Within PBEsol on rescaled r2SCAN geometries, the O_i defect in Ti2AlC in P63/mmc (under 1 bar of O2, if no compound forms) (remark: not checked against measurements; beyond the dilute limit, so only a formal value) is found to have a log10 of the solubility in O atoms per host atom (100 °C) of 47.2, a log10 of the solubility in O atoms per host atom (400 °C) of 23.9 and a log10 of the solubility in O atoms per host atom (800 °C) of 13.1. the aqueous [Cu(C2H4NO2)(H2O)] complex (distorted T-shaped, singlet, ligand bound by 1 amine N and 1 carboxyl O; ligand, in any protonation state: glycinate) was studied in ωB97M-V/SMD//B3LYP-D4 with no outer waters, where its HOMO energy equals -8.419 eV, its LUMO energy (may be a diffuse state) equals 0.624 eV, its continuum solvation energy equals -157.5 kJ/mol and its dipole moment equals 15.27 D. Within r2SCAN+rVV10, t-phase (P42/nmc) Hf0.5Zr0.5O2 with Ge dopants on 6.25% of cation sites and non-charge-compensating vacancies on 1.56% of O sites (stress-free, one quasi-random Hf15Zr15Ge2O63 cell) (remark: not checked against measurements; the tetragonal cell is distorted, and is tetragonal only on average) is found to have a Hill bulk modulus of 140 GPa and a Hill shear modulus of 35 GPa. Within RPBE on rescaled rev-vdW-DF2 geometries, H at a subsurface interstitial site of Mo(110) (the most weakly bound atom of an adsorbed layer of 14.3 H atoms/nm² (8 per cell), with the others left on the surface, most stable site up to 2.15 Å deep) (remark: the same calculation in rev-vdW-DF2 missed its lab check on pure metals) is found to have an energy relative to H on the surface of 1.05 eV. Within r2SCAN+rVV10, copper cluster (n = 6) on a bare TaN(100) substrate in the distorted cubic phase (unreacted with the surface) (remark: this method missed its lab check; the slab's magnetism may be an artefact; a soft, vacancy-free slab, unlike the real crystal; the flat form isn't level) is found to have an energy of the heaped or upright form less the flat-lying form of -0.11 eV. Within ωB97M-V//ωB97X-D3(BJ), the gas-phase EI fragmentation RuO2Br2 + e⁻ → [RuO2Br]⁺ + Br + 2e⁻ (remark: not checked against measurements; a ground state's spin is unsure) is found to have a thermochemical threshold energy at 0 K of 12.16 eV. Within r²SCAN, regular Hf-O bond near the a-HfO2/a-InGaZn4O7 interface (0.9 Å into the amorphous HfO2 from interface 1, total charge 0, reaction: Hf-O + H2 → Hf-H + H-O) (remark: one path at one site in one model; an end point may not be fully relaxed; not checked against measurements) is found to have an energy of the final state relative to the neutral site alone and H2 in the gas of 1.56 eV. The band of the antisymmetric Si-N stretch of NH bonded to two Si (one mode per cell) at the reacting site before the step N-H* + Hf(OMe)4 → N-Hf(OMe)3* + MeOH on β-Si3N4(0001) surface terminated with 6.0 NH2 and 6.0 NH per nm² (1.5 nm² cell) was studied in PBEsol (remark: not checked against measurements; less sure, as it couples to atoms that were held; rough, from few k-points), where its infrared intensity (per cell, summed over both in-plane directions) equals 390 km/mol. Within r²SCAN, a Ga atom (bonded to 4 O at 1.80 to 1.90 Å) in amorphous multicomponent oxide with In, Ga and Zn cations in a mole ratio of 2:2:1 (defect-free, quenched sample 8) (remark: such values missed their lab check; a learned potential made the glass) is found to have a quadrupole coupling C_Q of ⁷¹Ga of 21.6 MHz and a field-gradient asymmetry η of 0.34. the elementary step MoO(NH)Cl* → MoO(NH)* + Cl* on β-Mo2N(001) (Mo/N termination) was studied in optB88-vdW//rev-vdW-DF2 (remark: this method puts whole depositions too far uphill), where its reaction energy (each species adsorbed separately) equals -0.43 eV. The reaction Al(OCH3)* + 2 F* → Al vacancy + AlF2(OCH3)(g) at a top Al atom (originally bonded to 3 O and 3 F) on F-terminated α-Al2O3(0001) (15.3 F/nm²) (1.37 nm² cell) was studied in HSE06-D3(BJ)//r2SCAN+rVV10 (remark: not checked against measurements), where its desorption energy of the etch product equals 4.98 eV. Within ωB97M-V//ωB97X-D3(BJ), gaseous Zr(NMe2)⁻ (anion of: (dimethylamido)zirconium) is found to have a ground-state spin multiplicity of 3. the fragmentation of gas-phase Zr(OH)4⁺ to OH⁺ and neutral Zr(OH)3 was studied in ωB97M-V//ωB97X-D3(BJ) (remark: not checked against measurements), where its dissociation energy at 0 K equals 8.03 eV. An In atom (bonded to 6 O; 3.90 Å from the defect) at interstitial H (charge -1; as H on metal; nearest metals In at 1.9 Å, Ga at 2.0 Å, Ga at 2.1 Å, Ga at 2.8 Å and Zn at 3.4 Å) in amorphous multicomponent oxide with In, Ga and Zn cations in a mole ratio of 4:2:3 was studied in HSE06 on r2SCAN geometries (remark: such values missed their lab check, which had only other elements; a learned potential made the glass; usually not the lowest form at this charge), where its quadrupole coupling C_Q of ¹¹⁵In equals 145 MHz. SiHMe3 adsorbed on bare Ti(0001) (coverage 0.84 per nm², intact) was studied in r2SCAN+rVV10 (remark: the slab's magnetism is unchecked; the slab's magnetism is probably much exaggerated; at best metastable, as a reacted form is lower in r2SCAN+rVV10), where its shortest bond from adsorbate H to surface Ti equals 2.08 Å and its largest change in Si-H bond length on adsorption equals 0.133 Å. Dicarbonyl(cyclopentadienyl)(ethyl)ruthenium adsorbed on a full inhibitor layer of acetylacetone (enol) (bound by Hacac → C5H7O2* + ½ H2; 2.5 per nm²), less one molecule per cell, on bare Ru(0001) slab (1.57 nm² cell, gas at 10 Pa) was studied in transition-state theory on r2SCAN+rVV10 (remark: not checked against measurements; it binds more strongly between the inhibitors; rates may be too high at low temperature; with estimated vibrations), where its log10 of the equilibrium fractional coverage by the intact molecule, ignoring reactions (250 °C) equals -6.0. Sb on Si's site in α-quartz SiO2 in P3221 (charge 0, spin 1/2, about C1 symmetry, nucleus: O with 1 Si at 1.61 Å and 1 Sb at 1.91 Å, 1.91 Å from the atom with the most spin) was studied in HSE06, where its principal ¹⁷O hyperfine value (smallest in size) equals -36.9 MHz, its principal ¹⁷O hyperfine value (middle in size) equals -37.1 MHz, its principal ¹⁷O hyperfine value (largest in size) equals -48.3 MHz and its core-polarization part of the isotropic ¹⁷O hyperfine coupling equals 1.61 MHz. Within rev-vdW-DF2, CHCHCHC(ads) on the mixed Si–Ti termination of C54-TiSi2(131) (unit cell edges a < b < c) is found to have a shortest bond from adsorbate C to surface Si of 1.84 Å, a shortest bond from adsorbate C to surface Ti of 2.26 Å, a longest C-C bond length within the adsorbate of 1.46 Å and a longest C-H bond length within the adsorbate of 1.11 Å. Al3Ta(110)-Al surface carrying an atomic Cl adlayer (1.4 nm² cell) was studied in rev-vdW-DF2 (remark: not checked against measurements; the surface itself rearranges; at best metastable in rev-vdW-DF2; lies above a mixture of thinner and denser layers in rev-vdW-DF2; may be far too high, as forms that rebuild the surface were set aside), where its mean formation energy per adsorbate (10.8 per nm², against Cl2(g)) equals -1.95 eV and its mean formation energy per adsorbate (11.5 per nm², against Cl2(g)) equals -1.86 eV. H3O⁺-assisted HF attack on SiH3–NHSiH3 (molecular model of hydrogen-rich SiN_x or polysilazane) in water with cleavage of the Si–N bond (3 further explicit waters, etchant at 1 mol/L, its parts already together, an alternative to the lowest path found, associative path) was studied in ωB97M-V/C-PCM//B3LYP-D4 (remark: this method missed its lab check; rough, as a constrained structure stands in for a saddle; ωB97M-V's Si-N barriers are far below those from measured etch rates), where its Gibbs energy barrier at 25 °C (largest rise from the reactants or any minimum reached first) equals 24.9 kJ/mol. The Ru_i defect in monoclinic HfO2 in P21/c (charge -1, spin 1/2, about C1 symmetry, nucleus: O with 1 Ru at 2.11 Å and 4 Hf at 2.13 to 2.35 Å, 2.11 Å from the atom with the most spin) was studied in PBEsol on HSE06 geometries (remark: this charge is never the stable one), where its isotropic ¹⁷O hyperfine coupling a equals -9.71 MHz, its axial ¹⁷O hyperfine coupling b (A∥ = a + 2b) equals -1.05 MHz, its quadrupole coupling eQVzz/h of ¹⁷O equals -2.66 MHz and its net spin on the atom (in its Voronoi cell) equals 0.005 electrons. Within transition-state theory on RPBE//r2SCAN+rVV10, the etch step *ReCl3 + *Cl → ReCl4(g) (the Re is an adatom, and takes Cl from the terrace) on Re(0001) with its terrace covered by 5.7 Cl per nm² (1.05 nm² cell) (remark: not checked against measurements; the products lie above the transition state) is found to have a log10 of the rate constant of crossing the barrier in s⁻¹ (25 °C) of 8.8, a log10 of the rate constant of crossing the barrier in s⁻¹ (250 °C) of 10.4 and a log10 of the rate constant of crossing the barrier in s⁻¹ (600 °C) of 11.3. Within r2SCAN+rVV10, one In atom on free-standing monolayer 1H-MoS2 with Nb in place of one Mo (where it lands) (remark: this method missed its lab check) is found to have a distance from the sheet's mid-plane of 3.70 Å. a pair of neutral Tc and Au atoms in vacuum (lowest electronic state found, head-on collision, by centre-of-mass energy) was studied in scalar-relativistic r2SCAN (remark: not checked against measurements), where its distance of closest approach (at 300 eV) equals 0.970 Å, its distance of closest approach (at 1000 eV) equals 0.736 Å and its distance of closest approach (at 3000 eV) equals 0.539 Å. Within r2SCAN+rVV10, a Ga dangling bond (backed by three N) near the interface of SiO2 on the polar faces of Al0.25Ga0.75N (0.6 Å into the Al0.25Ga0.75N from interface 1, the metal face, (0001), of Al0.25Ga0.75N against SiO2, total charge 0, reaction: Ga• + H2 → Ga-H + H) (remark: one path at one site in one model; the H2 is bound to the site; the released atom ends up bonded, not free; not checked against measurements) is found to have a forward barrier of 1.23 eV, a reverse barrier of 1.06 eV and a reaction energy (final less initial state) of 0.17 eV. Within ωB97X-D3(BJ), the vapor-phase conversion of TiCl4 and CH3 into TiCl3 and CH3Cl by an abstraction mechanism is found to have a Hirshfeld charge on the Ti in the first product of 0.49 e, a C-Cl distance (new bond in the second product) of 1.77 Å, a C-Cl Mayer bond order (new bond in the second product) of 0.97 and a Hirshfeld charge on the C in the second product of -0.08 e. Within rev-vdW-DF2, ClF3 adsorbed on bare Ir(111) (coverage 0.98 per nm², reacted: split into Cl (on Ir) and 3 × F (on Ir), 3 Cl-F bonds opened) is found to have a shortest bond from adsorbate F to surface Ir of 1.96 Å. Within HSE06, the Si_C defect in 4H-SiC in P63mc (4H polytype, charge +1, spin 1/2, on the quasi-cubic site of C, about C1 symmetry, nucleus: Si with 3 C at 1.87 to 1.88 Å and 1 Si at 2.16 Å, 2.16 Å from the atom with the most spin) (remark: the isotropic part lacks core polarization) is found to have an isotropic ²⁹Si hyperfine coupling a of 10.6 MHz and an axial ²⁹Si hyperfine coupling b (A∥ = a + 2b) of 0.52 MHz. a pair of neutral Sn and Pt atoms in vacuum (lowest electronic state found, relative to the separate atoms) was studied in scalar-relativistic PBE0 (remark: not checked against measurements; lacks spin-orbit coupling, which matters here), where its interaction energy (1.1 Å apart) equals 200.1 eV, its interaction energy (1.2 Å apart) equals 129.2 eV, its interaction energy (1.3 Å apart) equals 83.46 eV, its interaction energy (1.4 Å apart) equals 52.77 eV, its interaction energy (1.5 Å apart) equals 32.16 eV and its interaction energy (1.6 Å apart) equals 18.61 eV. a single Cu adatom on W(110) with In in a quarter of its top layer was studied in RPBE (remark: not checked against measurements; the added element's arrangement is assumed), where its hopping diffusion barrier in the easiest direction equals 0.687 eV. Within r2SCAN+rVV10//rev-vdW-DF2, N(CH3)2 on the (111) surface of rhodium (remark: the same calculation in rev-vdW-DF2 missed its lab check; the slab's lower magnetic state isn't used) is found to have a formation energy (against CH4(g), NH3(g) and H2(g)) of 1.17 eV. Within harmonic transition-state theory on optB88-vdW//rev-vdW-DF2, the surface reaction CH2CHC_ads → CHCHC_ads + H_ads on Al3Sc(111), Al/Sc termination (remark: the same calculation in rev-vdW-DF2 missed its lab check on barriers) is found to have a log10 of the forward rate constant in s⁻¹ (200 °C) of 8.2, a log10 of the forward rate constant in s⁻¹ (300 °C) of 9.0, a log10 of the forward rate constant in s⁻¹ (400 °C) of 9.5 and a log10 of the backward rate constant in s⁻¹ (300 °C, per site at unit coverages) of 6.3.